Simulation summary

[mBEEF] Ru2NiAl3 in P4/mmm: volume = 12.7 Å³/atom
[MACE-MPA-0 (machine-learned potential)] rubidium scandium tin bromide (RbScSnBr6) in P312: volume = 41.6 Å³/atom
[MS0] C1 La2 P3 in Imm2: density of states within about 0.2 eV of the Fermi level = 0.372 states/eV per atom
[HISS] Ag2HgSiSe4 in I-42m, +2.25% shear strain between [110] and [001]: computed band gap = 1.34 eV
[PET-MAD-S 1.6 (machine-learned potential)] B2 C1 Ir2 La1 in I4/mmm: volume = 13.1 Å³/atom
[LDA (VWN)] Ga2Zn intermetallic in C2/m (remark: doubtful): mean Fermi velocity = 13.20 10⁵ m/s
[r²SCAN] SrScAg5 in I-4m2: formation energy = -0.16 eV/atom
[MS0] silver gallium telluride (AgGaTe2) in R3m, in the unit cell of AgInTe2: density of states within about 0.2 eV of the Fermi level = 0.254 states/eV per atom, mean Fermi velocity = 3.354 10⁵ m/s
[r²SCAN] LaSc2Ga2 intermetallic in I4/mmm: density of states within about 0.2 eV of the Fermi level = 0.717 states/eV per atom, Drude plasma energy (mean over directions) = 3.026 eV, Drude plasma energy (in the basal plane) = 2.673 eV, Drude plasma energy (along c) = 3.632 eV, resistivity times mean free path, ρλ (mean over directions) = 23.92 10⁻¹⁶ Ω m², resistivity times mean free path, ρλ (in the basal plane) = 29.41 10⁻¹⁶ Ω m²
[HISS+SOC] Co2NiSi3 in C2/m: computed band gap = 0.00 eV
[rVV10] ZnBiI in Cmcm, +0.8% uniaxial strain along [001]: energy relative to the unstrained cell = 0.221 meV/atom, uniaxial stress, positive in tension = 0.241 GPa
[HISS] Hf2AgIn intermetallic in P4/mmm: elastic Debye temperature = 239.3 K
[r²SCAN] magnesium hafnium oxide (Mg6HfO8) in Fm-3m: static dielectric constant = 11.6
[r2SCAN+rVV10] lead mercury zinc telluride (Pb2Hg2Zn3Te7) in R3m: volume = 34.6 Å³/atom
[HSE] zirconium oxide (ZrO2) in P42/nmc, at p = 5 GPa: computed band gap = 5.74 eV; vs experiment: ZrO2 (tetragonal, P42/nmc) at ambient pressure: band gap 5.8 eV
[vdW-DF-cx] Ge1 Se2 in P63mc (remark: without LO-TO splitting): highest zone-center phonon frequency = 274 cm-1
[r2SCAN+rVV10] silver tungsten sulfide (Ag2WS4) in I-42m: volume = 24.0 Å³/atom
[GFN1-xTB (tight binding)] Al4 As2 In1 P3 in Imm2, -3.6% biaxial strain in (001), no Poisson relaxation (remark: without LO-TO splitting): highest zone-center phonon frequency = 474 cm-1
[MACE-MPA-0 (machine-learned potential)] Ge1 O6 Pb3 in R-3: volume = 13.9 Å³/atom
[HSE] N2 Si1 Zn1 in R-3m, +1.5% uniaxial deformation along [0001], cell otherwise fixed: computed smallest direct gap = 4.262 eV
[GGA-PBEsol] LiTiPtAl in F-43m (remark: doubtful): hole mass (harmonic mean over directions) = 1.144 m_e
[r²SCAN] AlZr2Ti intermetallic in P4/mmm: resistivity from phonons at 300 K (in the basal plane) = 49.97 μΩ cm, resistivity from phonons at 300 K (along c) = 68.04 μΩ cm, electron-phonon coupling constant λ = 1.031, electrons' mean free path at 300 K = 1.979 nm
[GGA-PBEsol] silver zirconium selenide (AgZrSe2) in P-3m1: volume = 20.7 Å³/atom
[GFN1-xTB (tight binding)] Al1 As3 Ga3 N1 in Pm, +1% biaxial strain in (001), no Poisson relaxation: energy relative to the unstrained cell = 1.912 meV/atom, mean in-plane stress, positive in tension = 1.461 GPa